Task: estimate the PBEsol result for the band of the umbrella of CH3 bonded to Si (3 modes per cell) at the reacting site before the step O-SiMe3* + [AlMe2(OiPr)]2 → O-Al2Me3(OiPr)2* + SiMe4 (earlier: SiMe3(NMe2) binds at O-H and loses NMe2 as HNMe2) on alpha-cristobalite SiO2 (101) surface carrying 4.9 × 10¹⁴ single silanols/cm² (lateral cell size 1.6 nm²) (remark: such values missed their lab check in r2SCAN+rVV10).
Answer: harmonic wavenumber (intensity-weighted mean) 1216 cm-1